DFT results

formula & symmetry & system & theory & r2SCAN molecular adsorption energy of N$_2$ [eV] \\
\hline
ScTiGe$_4$ & Amm2 & (001)-oriented surface & r2SCAN & -0.46 \\
Ca2Zn15Al2 & R-3m & (10-11) surface & r2SCAN & -0.27 \\
rock-salt LaS & Fm-3m & (100) surface & r2SCAN & -0.29 \\
MAX-phase Zr$_2$InN & - & (10$\bar{1}$0)-oriented surface & r2SCAN & -0.78 \\
SrPtIn$_4$ & Cmcm & (112)-oriented surface & r2SCAN & -0.23 \\
Zr$_3$InN & Pm$\bar{3}$m & (100)-oriented surface & r2SCAN & -3.68 \\
Sr$_3$InO & Pm$\bar{3}$m & (100)-oriented surface & r2SCAN & -0.95 \\
Tm$_2$GeTe & R$\bar{3}$m & (10$\bar{1}$4)-oriented surface & r2SCAN & -0.73 \\